Formula, Case, Method, Remark, Transition level above valence band of amorphous In3GaZn2O8 (+1/-1) [eV], Transition level below conduction band of amorphous In3GaZn2O8 (+1/-1) [eV], Transition level above valence band of amorphous HfO2 (+1/-1) [eV], Transition level below conduction band of amorphous HfO2 (+1/-1) [eV]
In on Hf's site near the interface of amorphous HfO2 on amorphous In3GaZn2O8, "2.1 Å into the amorphous HfO2 from interface 1, at a site bonded to 8 O", DFT-HSE06, one site in one model; involves a charge at which the stack's own anions bond to each other; this method missed its lab check, 0.98, 1.29, 1.41, 4.14